Calculated properties

tetragonal Y₂PdAl₈ (#123)
functional: DFT (r2SCAN)
plasma frequency: 4.89 eV
rms Fermi velocity: 7.78 ×10⁵ m/s
resistivity times mean free path: 17.0 ×10⁻¹⁶ Ω m²
lowest plasma frequency: 3.05 eV
highest plasma frequency: 5.58 eV
resistivity times mean free path along best axis: 13.5 ×10⁻¹⁶ Ω m²

orthorhombic Cs₂LiTaSe₄ (#70)
functional: r²SCAN+rVV10
electrons per atom (filled shells, Cs 5p): 6.0
band centre from the valence band top (filled shells, Cs 5p): -7.90 eV
electrons per atom (filled shells, Ta 5d): 3.7
electrons per atom (filled shells, Se 4p): 4.8
band centre from the valence band top (filled shells, Se 4p): -1.57 eV

orthorhombic K₂NaInAs₂ (#72)
functional: r²SCAN+rVV10
gap slope with pressure: 122 meV/GPa
computed gap slope with log volume: -3.11 eV
computed least direct gap slope with log volume: -3.18 eV
hydrostatic bulk modulus: 25.5 GPa

Zr6AlSn (P-6m2), 119Sn Mössbauer spectrum
functional: DFT (r2SCAN)
isomer shift against CaSnO3 or SnO2 (Sn): 1.51 mm/s
quadrupole splitting (Sn): 0.02 mm/s
field gradient Vzz (Sn): -0.29 ×10²¹ V/m²
field gradient's asymmetry (Sn): 0.00

monoclinic Rb₂Ag₂NpS₄ (#12)
functional: r²SCAN+rVV10
electron mass (along b): 4.7 m_e
electron mass (at 7° from the normal to the bc plane): 8.5 m_e
electron mass (at 7° from c): 27 m_e

trigonal Mg₂PtZn₆ (#164)
functional: DFT (r2SCAN)
volume: 16.1 Å³ per atom

tetragonal SO₂F₂ (#92)
functional: r²SCAN+rVV10 shifted to the HSE06 gap
refractive index at long wavelengths: 1.46
electronic permittivity: 2.14
refractive index at 589 nm: 1.47
birefringence at long wavelengths: 0.049
birefringence at 589 nm: 0.051
Abbe number: 90

hexagonal Ti₆Si₂B (#189)
functional: DFT (r2SCAN)
bulk modulus: 158 GPa

monoclinic PbCd₅Cl₁₂ (#12)
functional: r²SCAN+rVV10
computed band gap: 3.63 eV

monoclinic CaLa₂Au₈ (#12)
functional: DFT (r2SCAN)
width of hyperbolic range: 0.00 eV
mean interband ε2 from 800 to 2500 nm: 43

orthorhombic Zr₄Ni₃Rh (#25)
functional: DFT (r2SCAN)
colour CIELAB (L*): 78
colour CIELAB (a*): 0.00
colour CIELAB (b*): 4
colour CIELAB (C*): 4

A-site-ordered perovskite GdCu₃Fe₄O₁₂
functional: DFT (r2SCAN)
Neel temperature: 591 K
mean field temperature: 826 K
Curie Weiss temperature: -588 K
magnon bandwidth: 98 meV
measured: Néel temperature = 240 K (perovskite, approximate)